Calculated properties

Al₄TeSe₂S, ultrathin sheet | r2SCAN (remark: doubtful) | CBM depth below vacuum: 3.85 eV